Simulation summary

Within r2SCAN+rVV10, K3Sr3AlP4 (P63mc) is found to have an electric field gradient V_zz at K of 3.18 ×10²¹ V/m², an EFG asymmetry parameter η at the K site of 0.88, a size of the K NMR quadrupolar coupling C_Q of 4.63 MHz, a highest NQR transition frequency for K of 2.60 MHz, an electric field gradient V_zz at Sr of -4.64 ×10²¹ V/m² and an EFG asymmetry parameter η at the Sr site of 0.44.
BaBi(PO4)2 (P-3) was studied in r2SCAN, where its size of the Bi NMR quadrupolar coupling C_Q equals 105 MHz, its highest NQR transition frequency for Bi equals 17.4 MHz, its electric field gradient V_zz at P equals -2.13 ×10²¹ V/m² and its EFG asymmetry parameter η at the P site equals 0.00.
Within r2SCAN, RhZnSn (P4/nmm) is found to have an E_form of -0.35 eV/atom.
Within r2SCAN+U, GdCrVO6 (Cc) is found to have a calculated electronic band gap of 0.93 eV.
Within HSE06, C8H16CuN2O5 (Pmmn) is found to have a calculated smallest valence-to-conduction band separation at the same k-point of 3.52 eV.
Within r2SCAN+rVV10, KBiGa2I6 (R3) is found to have an average atomic basin volume of potassium from Bader analysis of 23.2 Å^3, an average atomic basin volume of bismuth from Bader analysis of 24.8 Å^3, an average atomic basin volume of gallium from Bader analysis of 23.9 Å^3 and an average atomic basin volume of iodine from Bader analysis of 52.0 Å^3.
Within r2SCAN, TiVH4 (P4/mmm) is found to have an unscreened intraband plasma energy of 3.56 eV, an unscreened plasma energy (minimum over polarisation directions) of 2.63 eV, a lowest plasmon frequency of 12.63 eV, a −Re(ε)/Im(ε) at a wavelength of 633 nm of 0.10, a percentage of solar radiation absorbed by an opaque slab of 47 % and a visible light transmission (VLT) through a 10 nm film of 29 %.
Within r2SCAN + SOC, Ti2Fe3Ge (P6_3/mmc) is found to have a spin contribution to the magnetization of 0.60 T.
LaSc2Ir2 (I4/mmm) was studied in r2SCAN, where its absorption cross section per unit volume of a small sphere in water from 400 to 700 nm equals 13 μm²/μm³ and its absorption cross section per unit volume of a small sphere in water from 700 to 1350 nm equals 6.3 μm²/μm³.
In(IO3)3 (R-3) was studied in r2SCAN+rVV10, where its I–O nearest-neighbor distance equals 1.81 Å and its In–O nearest-neighbor distance equals 2.14 Å.
Within r2SCAN, Ni3AuC (Pm-3m) is found to have an electric field gradient V_zz at Ni of 4.95 ×10²¹ V/m², an EFG asymmetry parameter η at the Ni site of 0.00, a size of the Ni NMR quadrupolar coupling C_Q of 19.4 MHz, a highest NQR transition frequency for Ni of 9.70 MHz, an electric field gradient V_zz at Au of 0.00 ×10²¹ V/m² and an electric field gradient V_zz at C of 0.00 ×10²¹ V/m².
La4BiSe3 (Pmmm) was studied in r2SCAN+rVV10, where its average interband ε₂ between 800 and 2500 nm equals 6.3.
Pd7GaTe2 (I4/mmm) was studied in r2SCAN, where its ε_1 at 633 nm equals -12 and its ε″(633 nm) equals 21.
RbTlGeSeS2 (C2/m) was studied in r2SCAN+rVV10, where its energy offset between the first and second valence bands equals 0.08 eV.
Within r2SCAN, K2HoWO4(PO4) (Ibca) is found to have an effective mass of electrons of 4.50 m_0.
C23H15NO (P-1) was studied in r2SCAN+rVV10, where its E_form equals 0.03 eV/atom.